Within EAM (force field), the Fe-Co-Pt-Ni compound FeCoPtNi (space group No. 47) is found to have a shear modulus (Hill average) of 51.75 GPa and a Young's modulus (Hill average) of 142.0 GPa.
ordered Ta₀.₅Nb₀.₅Sb (space group No. 7) was studied in DFT-PBEsol (remark: doubtful), where its shear modulus (Hill average) equals 63.13 GPa, its Young's modulus (Hill average) equals 165.1 GPa, its Poisson's ratio (Hill average) equals 0.308, its longitudinal speed of sound in a polycrystal equals 4.676 km/s, its transverse speed of sound in a polycrystal equals 2.465 km/s and its elastic Debye temperature equals 299.0 K.
Within DFT-PBE, HgZnTe2 (space group P-4m2) is found to have a shear modulus (Hill average) of 16.51 GPa, a Young's modulus (Hill average) of 43.29 GPa, an elastic constant C11 of 63.46 GPa, an elastic constant C12 of 19.42 GPa, an elastic constant C13 of 31.28 GPa and an elastic constant C33 of 52.40 GPa.
ordered InSb₀.₇₅P₀.₂₅ (space group No. 215) was studied in MACE-MPA-0+D3(BJ) (machine-learned potential), where its shear modulus (Hill average) equals 17.40 GPa, its Young's modulus (Hill average) equals 46.59 GPa, its elastic constant C11 equals 61.04 GPa, its elastic constant C12 equals 41.89 GPa, its elastic constant C44 equals 25.93 GPa and its Poisson's ratio (Hill average) equals 0.339.